Calculated properties

crystal & symmetry & case & functional & remark & result \\
\hline
O$_2$(ads) → 2 O(ads) on Ir(111) covered with 2.9 CH$_2$CHCH$_2$ nm⁻² & - & 1.03 nm² cell & harmonic transition-state theory on r2SCAN+rVV10//rev-vdW-DF2 & the same calculation in rev-vdW-DF2 missed its lab check on clean surfaces' barriers; any barrier to entering the layer is left out & log10 of the reaction probability per collision from the gas (300 °C, if the layer doesn't block it) 0.0 \\
intermediate in the aqueous cleavage of the Si-N bond of SiH2(NH2)-NHSiH3 (a cluster model of hydrogen-rich nitride or polysilazane) by OH⁻ & - & 3 further explicit waters, etchant at 1 mol/L, associative path; at this point: adduct & ωB97M-V/SMD//B3LYP-D4 & - & Si-N Wiberg bond order (bond to the leaving group) 0.74; intrinsic atomic orbital charge on the central Si 1.26 e; intrinsic atomic orbital charge on the leaving N -1.18 e; Si-O Wiberg bond order (new bond) 0.43 \\
a-In–Ga–Zn–O with cation ratio In:Ga:Zn = 3:1:1 & - & In atom (bonded to 6 O at 2.09 to 2.31 Å), defect-free, quenched sample 3 & LAK on r2SCAN geometries & such values missed their lab check, which had only other elements; a learned potential made the glass & quadrupole coupling C_Q of ¹¹⁵In 82 MHz \\
clean (-111)-oriented slab of monoclinic ZrO$_2$ & - & etch step SF6(g) → F (on 1 Zr) + F (on 2 Zr) + SF4 (on 1 Zr), where the SF4 is held only through its F, with no bond from its S to the surface (SF6 breaking its S-F bond), 1.33 nm² cell & r2SCAN+rVV10 & the path was followed in a higher electronic state & zero-point correction to the reaction energy (from the separated reactants to the product) -0.12 eV \\
La on Hf's site in a stack of amorphous HfO$_2$ between TiN(001) electrodes with 5.2 more O per nm² & - & 5.8 Å from the electrode's outer plane at interface 1, in the amorphous HfO2, at a site bonded to 7 O, 8.6×10¹³ per cm² & HSE & one site in one model & charge state at the electrode's Fermi level -1 e; number of Bader electrons that the electrode gains from the defect -0.32; length of the La atom's shortest bond, to O 2.25 Å; Bader charge of the La atom 2.17 e \\
zinc-blende AlAs & - & point defect $\mathrm{Pd_{i}}$, with the pure elements as reservoirs & r2SCAN with HSE06 band edges & a lower state may be missing; not checked against measurements & formation energy with Fermi level in mid gap 0.91 eV; most stable charge with Fermi level in mid gap 0.00 e \\
oxygen vacancy near the HfSiO$_4$/Si(001) interface & - & 5.7 Å into the amorphous HfSiO4 from interface 2, the lower (001) face of Si against HfSiO4, at a site bonded to 2 Si & r²SCAN & one site in one model; one charge is only metastable; the same calculation in HSE06 missed its lab check & transition level above valence band of Si (+1/0) -1.08 eV \\
the gas-phase ion-pair formation e⁻ + BCl3(OH2) → BCl3⁻ + H2O⁺ + e⁻ & - & - & PBE0-D3(BJ)//ωB97X-D3(BJ) & not checked against measurements & thermochemical threshold energy at 0 K 12.04 eV \\
the reaction Ni(CH2CHCH)* → Ni* + CH2CHCH* on Al/Ni-terminated NiAl(110) precovered with 6.4 Al(CH3) per nm² & - & 0.94 nm² cell & rev-vdW-DF2 & this method missed its lab check on clean surfaces' barriers; the barrier may be far too high, as the path may not begin at the reactant's lowest pose; the saddle has no imaginary mode on a rigid slab; the barrier may be too low, as DFT didn't follow the whole path & energy of the transition state less that on the clean surface, both relative to the gas 0.67 eV \\
12.5 cat.% Si-doped tetragonal HfO$_2$ (P42/nmc), dopants filling adjacent cation planes in turn normal to the polar-phase b axis & - & stress-free, Hf28Si4O64 cell & r2SCAN+rVV10 & - & density 9.944 g/cm³; effective polar phonon frequency 251 cm-1 \\
Al-terminated θ-CuAl2(100) with a flat, clean surface & - & cut with its top layer 1.09 Å above the next (Al) layer, primitive surface cell & r²SCAN & the bare face reconstructs in a wider cell & relaxation of the top interlayer spacing (negative if it contracts) -23.6 % \\
interstitial H at the metastable form of the coincidence interface of C54 TiSi2(001) with N-terminated TiN(111) & - & one solute atom per 1.38 nm², matched at 7:19 surface cells, rotated by 4.2°, TiN strained by -3.1% and -3.6%, with a the shortest axis and c the longest & RPBE & the same calculation in r2SCAN missed its lab check; an idealized interface, with no sites tried inside the TiN; the clean interface may be only metastable; the fracture surfaces are metastable; the host has moments that may be an artifact; the conductor would break within itself first & Rice-Wang change in the work of separation per solute atom (negative if embrittling) (solute on the TiN fracture surface) -1.32 eV \\
a free-standing (010) film of 6 cation layers cut from polar orthorhombic (Pca21) HfO2 & - & polar axis c, with 1 × (3 O replaced by 2 N) on each face per 26 Å² cell & r2SCAN+rVV10 & not checked against measurements & effective coordination number in cation layer 1 (counted from the surface, mean of both faces) 4.8; effective coordination number in cation layer 2 (counted from the surface, mean of both faces) 5.8; effective coordination number in cation layer 3 (counted from the surface, mean of both faces) 6.8 \\
gas-phase dissociative electron attachment e⁻ + Ni(MeCp)(allyl) → Ni(MeCp)⁻ + allyl & - & - & ωB97M-V//ωB97X-D3(BJ) & not checked against measurements; a ground state's spin is unsure & thermochemical threshold energy at 0 K 2.29 eV \\
wet-etch step in which aqueous OH⁻ cleaves the SiC or SiCO model cluster Si(OH)$_2$F-CH$_2$SiH$_3$ at the Si-C bond & - & 3 further explicit waters, etchant at 1 mol/L, associative path & DLPNO-CCSD(T)/CBS//B3LYP-D4 plus ωB97M-V/SMD solvation & this method missed its lab check & Gibbs energy of the reactant complex relative to the separated reactants (25 °C) -20.8 kJ/mol; Gibbs energy of the first transition state relative to the separated reactants (Si-O forms and 2 H transfers, 25 °C) 42.5 kJ/mol; Gibbs energy of the intermediate relative to the separated reactants (adduct, 25 °C) 0.0 kJ/mol; Gibbs energy of the second transition state relative to the separated reactants (Si-C breaks and H transfer, 25 °C) 95.5 kJ/mol; Gibbs energy of the product complex relative to the separated reactants (25 °C) -98.2 kJ/mol \\
H/Si(100)-(2×1) (1 ML, one H per dimer atom) & - & F atom (in F2Si; bonded to Si; one of 2 alike) of reacted SiF2 (inserted into a surface Si-Si bond), coverage 0.85 per nm² & r2SCAN on r2SCAN+rVV10 geometries & other products may be lower & Bader charge of F (ground state) -0.85 e; Bader charge of F (with the core hole, counting its charge) -0.04 e; adsorbate's gain of Bader electrons with the core hole (which overstates the charge transfer) 1.10 \\
a-In–Ga–Zn–O with cation ratio In:Ga:Zn = 5:1:6 & - & O atom (neighbours Zn at 1.96 Å (which has 4 O), Ga at 1.99 Å (3 O), Zn at 2.00 Å (4 O), Zn at 2.09 Å (4 O); 3.05 Å from the defect) at an O vacancy (charge 0; the missing O was bonded to 1 In, 1 Ga and 1 Zn; nearest metals Ga at 1.5 Å, Zn at 1.7 Å, In at 2.4 Å, Zn at 3.2 Å and In at 3.7 Å), 1 eV broadening, energy scale calibrated to ZnO's measured peak & r2SCAN with half a core hole & not checked against measurements; a learned potential made the glass & peak cross-section of the O K-edge absorption (1st of 2 peaks) 1.41 Mb; peak cross-section of the O K-edge absorption (2nd of 2 peaks) 0.47 Mb \\
reaction ZrBr3* → ZrBr2* + Br* on Si-terminated ZrSi2(021) (axes c < a < b) & - & - & RPBE//rev-vdW-DF2 & - & activation barrier from the adsorbed reactant 0.67 eV \\
La$_3$Ru$_8$B$_6$ & Fmmm, #69 & r2SCAN structure, axes a < b < c & LAK + Boltzmann transport with a constant relaxation time & the same calculation in r2SCAN missed its lab check on Hall coefficients for a constant mean free path; a component's sign depends on the scattering that is assumed & ordinary weak-field Hall coefficient at 295 K (negative if electron-like) (field along a) 0.626 ×10⁻¹⁰ m³/C; ordinary weak-field Hall coefficient at 295 K (negative if electron-like) (field along b) 1.82 ×10⁻¹⁰ m³/C; ordinary weak-field Hall coefficient at 295 K (negative if electron-like) (field along c) -1.95 ×10⁻¹⁰ m³/C; ordinary weak-field Hall coefficient at 295 K (negative if electron-like) (averaged over directions) 0.163 ×10⁻¹⁰ m³/C \\
amorphous InGaZnO4 & - & In atom (bonded to 5 O; 3.26 Å from the defect) at an O vacancy holding two H (charge 0; as two H on metals; the missing O was bonded to 1 In, 1 Ga and 1 Zn; nearest metals Ga at 1.8 Å, Zn at 2.2 Å, In at 2.3 Å, Zn at 2.8 Å and Ga at 3.6 Å) & r²SCAN & such values missed their lab check, which had only other elements; a learned potential made the glass; includes a lasting rearrangement of the glass & quadrupole coupling C_Q of ¹¹⁵In -297 MHz; field-gradient asymmetry η 0.40 \\
aqueous oxidation of the Si-Si bond of Si(SiH3)2(OH)-SiH3 (a cluster model of silicon) by peracetic acid with HF & - & 3 further explicit waters, etchant at 1 mol/L, its parts already together, multistep oxidation & r2SCAN-D4/SMD//B3LYP-D4 & this method missed its lab check & Gibbs energy of the reactant complex relative to the separated reactants (25 °C) 17.0 kJ/mol; Gibbs energy of the first transition state relative to the separated reactants (Si-O forms and H transfer, 25 °C) 76.1 kJ/mol; Gibbs energy of the intermediate relative to the separated reactants (adduct, 25 °C) 61.2 kJ/mol; Gibbs energy of the second transition state relative to the separated reactants (Si-O forms, Si-Si breaks and O-O breaks, 25 °C) 50.8 kJ/mol; Gibbs energy of the product complex relative to the separated reactants (25 °C) -488.0 kJ/mol \\
CaF$_2$ & Fm-3m, #225 & fluorite-type structure, in tension along [111], other stresses relaxed & GGA-PBEsol & past the first instability in r2SCAN & true tensile stress (at 12.5% tensile strain) 5.81 GPa; true tensile stress (at 15% tensile strain) 5.86 GPa; true tensile stress (at 17.5% tensile strain) 5.70 GPa \\
Pca2_1 Hf$_{0.5}$Zr$_{0.5}$O$_2$:W with 12.5% W and 6.25% charge-compensating vacancies, both on the cation sublattice & - & stress-free, one quasi-random Zr14Hf12W4O64 cell & HSE & not checked against measurements; the polar phase is strongly distorted; uncertain, as one strain is very soft & Hill bulk modulus 94 GPa; Hill shear modulus 50 GPa \\
gas-phase dissociation Ti(NH2)3(NMe2)⁺ → Ti(NH2)2(NMe2)⁺ + NH2 & - & - & ωB97M-V//ωB97X-D3(BJ) & not checked against measurements & dissociation energy at 0 K 2.59 eV \\